Task: estimate the r2SCAN result for Be2Cd2SnPb3As8 in C2, no. 5.
Answer: crystallographic density Dx 6.275 g/cc, ⟨dNN⟩ 2.431 angstrom, lattice parameter along the a axis 8.362 angstrom, b-axis lattice constant 11.97 angstrom, length of lattice vector c 8.367 angstrom and β (conventional cell) 90.01 degrees

Q: What does HSE06+D3 give for Au4As4Se3S in P1, no. 1?
A: The crystallographic density Dx is 8.151 g/cc, the ⟨dNN⟩ is 2.389 angstrom, the lattice parameter along the a axis is 5.726 angstrom, the b-axis lattice constant is 5.912 angstrom, the length of lattice vector c is 8.165 angstrom and the average distance between S and its 3 nearest neighbours is 2.382 angstrom.

Task: estimate the r2SCAN result for HfTiPt3 in Cmcm, no. 63.
Answer: crystallographic density Dx 16.18 g/cc, ⟨dNN⟩ 2.693 angstrom, lattice parameter along the a axis 4.789 angstrom, b-axis lattice constant 14.48 angstrom, length of lattice vector c 4.804 angstrom and average distance between Hf and its 14 nearest neighbours 2.997 angstrom

Task: estimate the r2SCAN result for gallium antimonide in P4_2/mnm, no. 136 (remark: doubtful).
Answer: crystallographic density Dx 5.213 g/cc
When GaSb (F-43m) is measured, the density is 5.6137 g/cm³ (single crystal, 298 K).

Task: estimate the PBEsol result for Ti5V3N2 in I4/mmm, no. 139.
Answer: crystallographic density Dx 5.303 g/cc, ⟨dNN⟩ 2.173 angstrom, lattice parameter along the a axis 5.751 angstrom, length of lattice vector c 7.957 angstrom, average distance between Ti and its 2 nearest neighbours 2.030 angstrom and average distance between V and its 2 nearest neighbours 2.551 angstrom

Task: estimate the PBEsol result for Gd3Ag3SiGe2 in P-6, no. 174.
Answer: crystallographic density Dx 8.877 g/cc, ⟨dNN⟩ 2.768 angstrom, lattice parameter along the a axis 7.047 angstrom, length of lattice vector c 4.213 angstrom, average distance between Si and its 9 nearest neighbours 2.871 angstrom and average distance between Ge and its 9 nearest neighbours 2.858 angstrom

Task: estimate the HSE06 result for Ba3Sr3Sn2Te8 in Pm.
Answer: crystallographic density Dx 5.106 g/cc, ⟨dNN⟩ 3.277 angstrom, lattice parameter along the a axis 6.810 angstrom, b-axis lattice constant 13.56 angstrom, length of lattice vector c 6.811 angstrom and β (conventional cell) 91.28 degrees

Task: estimate the PBEsol result for Ti4Co5Ir3 in Pm, no. 6.
Answer: crystallographic density Dx 11.61 g/cc, ⟨dNN⟩ 2.519 angstrom, lattice parameter along the a axis 5.158 angstrom, b-axis lattice constant 3.700 angstrom, length of lattice vector c 7.967 angstrom and β (conventional cell) 90.23 degrees